[PBE] Sn4S5Se3 (Cm): volume = 26 Å³ per atom
[PBEsol+U] GeSiO4 (Cmmm, #65): volume = 9 Å³ per atom
[PET-OMat-S+D3(BJ) (machine-learned potential)] SnCs2BrClI4 (I4mm, #107): volume = 41 Å³ per atom
[PBEsol] NiIrSi2 (Pmn21, #31), +1.5% biaxial strain in the (001) plane: volume = 13 Å³ per atom